DFT results

We ran r²SCAN on the Fe₂Co₃Al (10-12) surface (No. 164) (slab: large) and found that its C adsorption energy (r2SCAN) is 1.777 eV, its CH₃ adsorption energy using the regularized-restored SCAN (r²SCAN) functional is 0.19 eV and its E_ads(C) − E_ads(CH₃) (r²SCAN) is 1.59 eV.